Computed values

With r²SCAN, we obtain for Si<sub>3</sub>Ge<sub>2</sub>Sn in P3m1, trigonal (+0.5% biaxial strain in the (0001) plane) a strain perpendicular to the (0001) plane of -0.191 %.

With PBEsol, we obtain for ordered In<sub>0.2</sub>Ga<sub>0.8</sub>As<sub>0.2</sub>Sb<sub>0.8</sub> in R3m, rhombohedral (-2% biaxial strain in the (0001) plane) a strain perpendicular to the (0001) plane of 1.157 %.

Calculations on V2WNb2C5 in R-3m (+1% biaxial strain in the (0001) plane) with PBEsol yield a strain perpendicular to the (0001) plane of -0.861 %.

Calculations on HfTi<sub>4</sub>C<sub>2</sub>N<sub>3</sub> in R3m, rhombohedral (+1% biaxial strain in the (0001) plane) with r²SCAN yield a strain perpendicular to the (0001) plane of -0.521 %.

Calculations on GeSi13 in R3m (-1% biaxial strain in the (0001) plane) with PBE yield a strain perpendicular to the (0001) plane of 0.407 %.

With PBEsol, we obtain for Cu2AsCl in P3m1 (+2% biaxial strain in the (0001) plane) a strain perpendicular to the (0001) plane of -1.545 %.

With PBE, we obtain for Sc<sub>4</sub>IrCuAl<sub>2</sub> in R-3m, rhombohedral (-0.5% biaxial strain in the (0001) plane) a strain perpendicular to the (0001) plane of 0.254 %.

Calculations on ordered Si<sub>0.5</sub>Ge<sub>0.5</sub> in P3m1, trigonal (-0.75% biaxial strain in the (0001) plane) with PBEsol yield a strain perpendicular to the (0001) plane of 0.318 %.